crystal, case, method, remark, "maximum energy along the proposed reaction path, relative to the separately adsorbed reactants [eV]"
TiI₄* + H* → TiI₃* + HI* on the Si-terminated TiSi(210) surface (b < c < a), -, r2SCAN+rVV10//rev-vdW-DF2, "the same calculation in rev-vdW-DF2 missed its lab check; probably too high; no saddle, and the path may rise further", 1.99
reaction HCl* + O* → OH* + Cl* on Al-terminated θ-CuAl2(001), -, rev-vdW-DF2, "this method missed its lab check; no saddle, as the path falls straight to the products; the top lies below the separated reactants or products", -0.10
elementary step HCl* + O* → OH* + Cl* on CoSi(100) with mixed Co/Si termination, -, rev-vdW-DF2, "this method missed its lab check; no saddle, as the path falls straight to the products", 0.10
reaction Cu(Me-amd)* + O* → Cu* + CH3NC(CH3)(O)NCH3* on Cu(111), "Me-amd: N,N'-dimethylacetamidinate", optB88-vdW//rev-vdW-DF2, the same calculation in rev-vdW-DF2 missed its lab check; no saddle was found on the path, 1.49
elementary step RhH(PF₃)₂* + H* → Rh(PF₃)₂* + H₂* on Rh(111), -, RPBE//rev-vdW-DF2, "a bond is so stretched that an adsorbate may be little more than its pieces; a ligand is bound by another atom than usual; the barrier may be far too high, as the path may not begin at the reactant's lowest pose; no saddle was found on the path", 0.67
elementary step RuHCl₃(ads) + H(ads) → RuCl₃(ads) + H₂(ads) on the Al-terminated (100) surface of RuAl, -, RPBE//rev-vdW-DF2, "a stray imaginary mode, so a lower structure may lie near; a lower minimum lies just before the saddle; no saddle was found on the path", 1.00
reaction Ru(EtCp)2* + O* → Ru(cyclo[C(CHCH3)CHCHCHCH])(EtCp)* + OH* on Ru(0001), -, rev-vdW-DF2, "this method missed its lab check; no saddle, and the path may rise further", 1.47
elementary step H₂O(ads) + I(ads) → HI(ads) + OH(ads) on the Si-terminated (111) surface of CoSi₂, -, r2SCAN+rVV10//rev-vdW-DF2, "the same calculation in rev-vdW-DF2 missed its lab check; no saddle, and the path may rise further; the top lies below the separated reactants or products", 0.81
elementary step MoO₂I₂* + H* → MoO₂I* + HI* on Mo(110), -, optB88-vdW//rev-vdW-DF2, "the same calculation in rev-vdW-DF2 missed its lab check; no saddle, and the path may rise further", 2.26
"Ta(NH₂)Br_ad + H_ad → Ta(NH₂)_ad + HBr_ad on TaN(10-11) (ε phase, N-terminated)", -, r2SCAN+rVV10//rev-vdW-DF2, "the same calculation in rev-vdW-DF2 missed its lab check; probably too high; no saddle, and the path may rise further", 3.58
surface reaction Al(CH₃CH(CH₂)CH₃)2(ads) + TiF₄(ads) → Al(CH₃CH(CH₂)CH₃)2F(ads) + TiF₃(ads) on Al-terminated γ-TiAl(110), -, rev-vdW-DF2, this method missed its lab check; no saddle was found on the path, 0.50
step in which adsorbed AlH₃Br and adsorbed TiBr₃ react to give adsorbed TiHBr₃ and adsorbed AlH₂Br on Al-terminated Al₃Ti(110), -, optB88-vdW//rev-vdW-DF2, the same calculation in rev-vdW-DF2 missed its lab check; the program warned about an electronic state; no saddle was found on the path, 0.20
the reaction HI* + O* → OH* + I* on Si-terminated MnP-type RhSi(011) (axes b < a < c), -, r2SCAN+rVV10//rev-vdW-DF2, "the same calculation in rev-vdW-DF2 missed its lab check; probably too high; no saddle, as the path falls straight to the products; the top lies below the separated reactants or products", -0.02